Simulation summary

Ge5C3 (space group P-43m) | GFN1-xTB (tight binding) | V/N 15.3 Å^3/atom
(100) NbTaAsP surface (space group Imm2), slab thickness = 5.1 Å | PET-MAD-S 1.6 (machine-learned potential) | surface energy γ 2.56 J/m2
(110) ordered Zr0.5Ti0.5Si2 surface (space group F222), slab thickness = 8.6 Å | SevenNet-0 (machine-learned potential) | surface energy γ 1.78 J/m2
Na2Cd3S4 (space group P-43m) | PBE | computed largest energy gap near the Fermi level 1.437 eV | computed electronic gap between occupied and empty levels 1.437 eV
NiCo2Si6 (space group P-3m1) | PBEsol | V/N 12.6 Å^3/atom
ZrHfAl4C5 (space group R3m), neutral Al vacancy (site 2 of 4), 33 atoms per supercell, pure elements as reference | RPBE (remark: doubtful: it includes the strain energy of another functional's geometry) | formation energy E_f 5.41 eV
(100) Ga3PAs2 surface (space group Pmn21), slab thickness = 4.0 Å | HSE06@PBE | ionization energy 5.75 eV
Sn2RbKO3 (space group R-3m) | PBEsol (remark: doubtful: the cell and its end members may not have kept one structure) | energy relative to the composition-weighted average of Rb2Sn2O3 and K2Sn2O3 in their R-3m forms 2.157 meV atom⁻¹
GaAlW2B2 (space group C2), Ge substitutional on Al, 1/5 substitution | PBE | ΔE_sub 1.16 eV
GaIn2Te3 (space group P-3m1), S substitutional on Te (next to 6 In), 1/12 substitution | MACE-MPA-0 (machine-learned potential) | ΔE_sub 0.02 eV
hexagonal ReB2 (space group P63/mmc) | PBE (remark: doubtful: it includes the strain energy of another functional's geometry) | formation energy -0.46 eV atom⁻¹
(110) ordered K0.5Rb0.5Au surface (space group Fm-3m), slab thickness = 8.7 Å | PET-MAD-S 1.6 (machine-learned potential) | surface energy γ 0.24 J/m2